Simulation summary

compound  space group  theory  result
K2Re3C2N2Se5  P21/c  r2SCAN  dNN(C–N) 1.17 angstrom; dNN(Re–C) 2.08 angstrom; dNN(Se–Se) 2.38 angstrom; dNN(Re–Se) 2.52 angstrom; dNN(K–N) 2.75 angstrom
monoclinic Mg₂Ru₃Ga₅  No. 15  r2SCAN  dNN(Ru–Ga) 2.47 angstrom; dNN(Mg–Ga) 2.71 angstrom
rhombohedral Ti₃Co₄Ga  No. 166  r2SCAN  dNN(Ti–Co) 2.50 angstrom; dNN(Co–Ga) 2.57 angstrom
orthorhombic Zr₂Ni₃Al₅  No. 36  r2SCAN  dNN(Ni–Al) 2.39 angstrom; dNN(Zr–Ni) 2.59 angstrom
SrPdAg4  P-6m2  r2SCAN  dNN(Ag–Ag) 2.79 angstrom; dNN(Pd–Ag) 2.80 angstrom; dNN(Sr–Ag) 3.24 angstrom
monoclinic C₁₄H₁₁ClN₂O₄S  No. 4  r2SCAN+rVV10  dNN(H–O) 0.99 angstrom; dNN(H–N) 1.01 angstrom; dNN(C–H) 1.08 angstrom; dNN(C–O) 1.23 angstrom; dNN(C–C) 1.38 angstrom; dNN(O–S) 1.45 angstrom
tetragonal CrNiIr₂  No. 123  r2SCAN  dNN(Cr–Ir) 2.62 angstrom; dNN(Ni–Ir) 2.62 angstrom
tetragonal RbAuO  No. 139  r2SCAN  dNN(Au–O) 2.03 angstrom; dNN(Rb–O) 2.86 angstrom
Cr2RhIr  I4/mmm  r2SCAN  dNN(Cr–Ir) 2.66 angstrom; dNN(Cr–Rh) 2.66 angstrom
triclinic C₂₈H₃₀MnN₆O₈S₂  No. 2  r2SCAN+rVV10  dNN(N–Mn) 2.16 angstrom
orthorhombic TaReSi  No. 46  r2SCAN  dNN(Re–Si) 2.42 angstrom; dNN(Ta–Si) 2.63 angstrom
orthorhombic CaAg₂Bi₂  No. 63  r2SCAN+rVV10  dNN(Ag–Ag) 2.83 angstrom; dNN(Ag–Bi) 2.92 angstrom; dNN(Bi–Bi) 3.24 angstrom; dNN(Ca–Bi) 3.31 angstrom